DFT results

actinium gallium aluminum oxide (Ac₂GaAlO₆) in Fm-3m, vanadium dopant on an Ac site by derived from HSE06, and from the study of a defect (r2SCAN, against HSE06's band edges) => separation of the V acceptor level EA from the nearer of EV and EC 2.42 eV